Simulation summary

| Crystal | Space group | System | Theory | Remark | Isotropic hyperfine parameter a(⁶⁹Ga) [MHz] | Dipolar hyperfine coupling T(⁶⁹Ga) (A∥ = A_iso + 2T) [MHz] |
|---|---|---|---|---|---|---|
| β-gallium oxide | - | In-Mg pair (In_Ga–Mg_Ga), charge +1, spin 1, on the Ga site with 6 O at a mean 2.00 Å and the Ga site with 6 O at a mean 2.00 Å, about C1 symmetry, nucleus: Ga with 4 O at 1.81 to 1.91 Å, 3.65 Å from the atom with the most spin | PBEsol on HSE06 geometries | the isotropic part lacks core polarization | -32.5 | 0.97 |
| gallium arsenide | - | Ga-Si pair (Ga_As–Si_As), charge 0, spin 1/2, about C1 symmetry, nucleus: Ga with 3 Ga at 2.39 to 2.52 Å, part of the defect and with the most spin | r2SCAN on HSE06 geometries | sensitive to the k-mesh; rough, as it's sensitive to the k-mesh; the isotropic part lacks core polarization; in a test radical the isotropic part was over 25% off the all-electron value | -132 | 75.0 |
| diamond cubic Si | Fd-3m | Ga on Si's site next to interstitial Cr, charge +1, spin 2, about Cs symmetry, nucleus: Ga with 4 Si at 2.33 to 2.54 Å and 1 Cr at 2.46 Å, part of the defect, 2.46 Å from the atom with the most spin | DD-PBE0 on HSE06 geometries | the isotropic part lacks core polarization | -16.6 | -5.60 |
| gallium nitride | - | Os substituting for Ga (Os_Ga), charge 0, spin 1/2, about Cs symmetry, nucleus: Ga with 4 N at 1.94 to 1.97 Å, 3.32 Å from the atom with the most spin, mean of 2 alike | r2SCAN on HSE06 geometries | the isotropic part lacks core polarization; in a test radical the isotropic part was over 25% off the all-electron value | 54.7 | 2.34 |
| zinc-blende GaP | F-43m | Sn on P's site, charge 0, spin 1/2, about C1 symmetry, nucleus: Ga with 3 P at 2.33 to 2.34 Å and 1 Sn at 2.66 Å, 2.66 Å from the atom with the most spin | PBEsol on HSE06 geometries | the isotropic part lacks core polarization | 94.8 | 43.5 |
| InGaZnO4 | P2/m | W on In's site next to Zn on Ga's site, Ga and Zn ordered in rows, charge +1, spin 1/2, on the In site with 6 O at a mean 2.19 Å, about C1 symmetry, nucleus: Ga with 5 O at 1.84 to 2.12 Å, 3.63 Å from the atom with the most spin | DD-PBE0 on HSE06 geometries | the isotropic part lacks core polarization | 31.9 | 1.66 |
| ordered Hf0.5Zr0.5O2 | Pc | Ga-Si pair (Ga_Hf–Si_Hf), polar orthorhombic phase, Hf and Zr in alternate (001) planes, charge 0, spin 1/2, about C1 symmetry, nucleus: Ga with 4 O at 1.89 to 1.96 Å, part of the defect, 2.89 Å from the atom with the most spin | PBEsol on HSE06 geometries | a lower, rearranged state exists; the isotropic part lacks core polarization | -6.34 | 0.39 |